Simulation summary

| Compound | Symmetry | System | Method | Remark | Result | lab value |
|---|---|---|---|---|---|---|
| AgSnBi | F-43m, cubic | - | LDA | - | bulk modulus 71 GPa | - |
| MgSr2Sb2 | P-3m1 | - | PBEsol | - | lowest optical phonon at the zone centre (negative if imaginary) 64.09 cm⁻¹ | - |
| Ba₃InO | Pm-3m, cubic | under biaxial strain of +2% in the (001) plane | r2SCAN | - | resistivity times mean free path, ρλ (along c) 17.70 10⁻¹⁶ Ω m²; energy relative to the unstrained cell 3.993 meV/atom; mean in-plane stress, positive in tension 0.902 GPa | - |
| CuAl₂AsS₂ | I-4m2, tetragonal | keeping the CuGa₂AsS₂ lattice | N12 | - | lowest optical phonon at the zone centre (negative if imaginary) 76.05 cm⁻¹ | - |
| Au₂Zn | I4/mmm, tetragonal | - | HSE06 | - | density of states within about 0.2 eV of the Fermi level 0.239 states/eV per atom; mean Fermi velocity 12.73 10⁵ m/s | - |
| HfScAu8Zn2 | P-1 | - | r2SCAN+D3(BJ)+SOC | doubtful: it includes the strain energy of another functional's geometry | formation energy -0.47 eV/atom | - |
| Zr₃N₂ | R-3m, rhombohedral | - | r2SCAN | without LO-TO splitting | highest zone-center phonon frequency 481 cm-1 | - |
| ordered Mg₀.₆Zn₀.₄O | I4/mmm, tetragonal | under 12 GPa | r2SCAN | - | change in volume -5.710 % | - |
| Cs₂SiH₆ | Fm-3m, cubic | - | r2SCAN | - | lattice constant a 8.524 Å; density 3.216 g/cm³; mean distance to the nearest neighbour 1.929 Å | - |
| NiRh₂ | I4/mmm, tetragonal | - | PBEsol | - | lowest optical phonon at the zone centre (negative if imaginary) 159.5 cm⁻¹; resistivity from phonons at 300 K (in the basal plane) 8.258 μΩ cm; resistivity from phonons at 300 K (along c) 7.915 μΩ cm; electron-phonon coupling constant λ 0.398; electrons' mean free path at 300 K 5.165 nm | - |
| PbCdSSe | P3m1, trigonal | - | PET-OMat-S (machine-learned potential) | - | formation energy -0.56 eV/atom | - |
| ordered In₀.₅Al₀.₅P | P-4m2, tetragonal | under biaxial strain of +3% in the (001) plane | vdW-DF2 | - | volume 25.5 Å³/atom | - |
| Sr₂PtSe | P4/mmm, tetragonal | - | PET-MAD-S 1.6 (machine-learned potential) | - | shear modulus (Hill average) 26.65 GPa; Young's modulus (Hill average) 66.59 GPa; elastic constant C11 82.45 GPa; elastic constant C12 39.44 GPa; elastic constant C13 14.58 GPa; elastic constant C33 96.75 GPa | - |
| fluorite CeO₂ | - | +0.8% [110] uniaxial strain | PET-OMat-S (machine-learned potential) | - | mean lattice thermal conductivity at 300 K 11.13 W/(m K); mean lattice thermal conductivity at 300 K with a single isotope of each element 11.14 W/(m K) | unstrained CeO2 (Fm-3m): thermal conductivity = 11.5 W/(m K) (ceramic, 311 K, not fully dense, bulk density 6.20 g/cm3, high vacuum apparatus) |
| ZrIr₂Pt | P4/mmm, tetragonal | - | BEEF-vdW | - | formation energy -0.82 eV/atom | - |
| Sb₂SnSe₅ | P1, triclinic | - | rev-vdW-DF2 | doubtful | hole mass (harmonic mean over directions) 1.064 m_e | - |